With r2SCAN, initial state alone, we obtain for Ag₂MgGeTe₄ (I-42m, No. 121) (element: Te) a mean initial-state estimate of the Te 3d5/2 binding energy of 571.75 eV and a range of the initial-state estimates of Te 3d5/2 over the sites of 0.00 eV.
Calculations on LuInO₃ (Ibca, No. 73) with r2SCAN, for its lowest face yield a surface energy of 1.05 J/m² and an ionisation energy of the face of 6.06 eV.
Calculations on GdNiSi₂ (Cmcm, No. 63) with r2SCAN meta-GGA yield a density of 6.90 g/cm³, an energy above competing phases of -33 meV/atom, a cohesive energy of 5.35 eV/atom and a states at Fermi level of 0.35 per eV per atom.
With band alignment in G0W0 (on r2SCAN's bands), we obtain for the (0001) facet of strontium vanadate fluoride (P6₃/m, No. 176) an ionisation energy by G0W0 at the most stable face of 7.42 eV and an electron affinity by G0W0 at the most stable face of 0.74 eV.
Calculations on pyrochlore Lu₂V₂O₇ with r2SCAN+U yield a formation energy of -3.18 eV per atom.
With the study of adsorption in HSE06+D4 (starting from r2SCAN's structures), we obtain for the (01-18) surface of Ti3TaC2N2 (R-3m) an adsorption energy of O by HSE06+D4 of -0.30 eV.
Calculations on MnCoAl2 (I4/mmm) with r2SCAN meta-GGA yield a shear modulus of 84 GPa and a Young's modulus of 210 GPa.
Calculations on InAl2N3 (Cmc21) with HSE06+D3 yield a net magnetic moment of 0.00 μB per atom.
With r2SCAN meta-GGA, we obtain for TlBiO2 (C2/c) an electronic permittivity by r2SCAN of 5.56.
With RPA, on RPBE's structures, we obtain for the (001) surface of NdFe2Si2 (I4/mmm) (sites: 1) (remark: relaxed again to a c axis 6% shorter than its try's) an adsorption energy of H in the RPA of -0.25 eV, an adsorption energy of N in the RPA of 0.29 eV and an adsorption energy of H less that of N in the RPA of -0.54 eV.
With r2SCAN+rVV10, we obtain for GdThTe₆ (Amm2, No. 38) a formation energy of -1.11 eV per atom.
Calculations on the (021) facet of TaNi (Cmcm, No. 63) (non-spin-polarized) with r2SCAN meta-GGA yield a surface energy of 2.69 J/m².
Calculations on the (301) facet of Cu₈Ge (I4/mmm, No. 139) with r2SCAN meta-GGA yield a surface energy of 1.36 J/m².
With r2SCAN meta-GGA, we obtain for the (100) surface of CaPtSn (Pnma) a surface energy of 0.99 J/m².
With r2SCAN meta-GGA, we obtain for the (11-20) facet of W₂Ni₃Si Laves phase a surface energy of 2.96 J/m².
With r2SCANh, we obtain for CuPtAsS2 (Cmc21) a formation energy of -0.51 eV per atom.